DFT results

C substituting for N in Fe7InN2 [Fm-3m] (1 in 8) was studied in PBEsol+DMFT, where its largest screened d-shell local moment in the paramagnetic phase equals 2.811 Bohr magnetons and its max. instantaneous d moment equals 2.949 Bohr magnetons.
Within rSCAN, KRbMnF₅ [Pmmm] is found to have a calculated E_g of 0.67 eV.